First-principles data

crystal; symmetry; case; theory; remark; length of the most stretched Nb–Nb bond at 17.5% shear strain [angstrom]; length of the most stretched Nb–Nb bond at 21% shear strain [angstrom]; length of the most stretched Nb–Nb bond at 22.8% shear strain [angstrom]; length of the most stretched Nb–Nb bond at 24.5% shear strain [angstrom]
niobium metal; Im-3m, No. 229; (110)[1-11] shear loading, all other σij = 0; DFT-r2SCAN; the structure may change to another form before the highest stress; 3.086; 3.122; 3.137; 3.148